Task: estimate the mBEEF result for ZrSnTe4 [Cmc21] (remark: doubtful: it includes the strain energy of another functional's geometry).
Answer: E_f -0.60 eV/atom

Q: What does PET-OMat-S (machine-learned potential) give for ordered Mg0.5Hg0.5S0.25Se0.75 [R3m]?
A: The E_f is -0.71 eV/atom.

Task: estimate the SOGGA result for Mn3Co4Ge [P4/mmm].
Answer: E_f -0.11 eV/atom

Task: estimate the BEEF-vdW result for RhPdNi2Ge2 [P4mm].
Answer: E_f -0.43 eV/atom

Task: estimate the DFT-PBEsol result for KBi2NbSe6 [C2/m].
Answer: E_f -0.52 eV/atom

Q: What does r2SCAN+rVV10 give for ZrPtSe4 [P2/m] (remark: doubtful: it includes the strain energy of another functional's geometry)?
A: The E_f is -0.91 eV/atom.

Q: What does DFT-r2SCAN give for VWO4 [Pmc21]?
A: The E_f is -2.30 eV/atom.

Task: estimate the DFT-r2SCAN result for PuBr3 [P63/m] (remark: doubtful: it includes the strain energy of another functional's geometry).
Answer: E_f -2.06 eV/atom
Measurements on PuBr3 (Cmcm) find a formation enthalpy of -187.2 kcal/mol, or -2.029 eV/atom (298 K).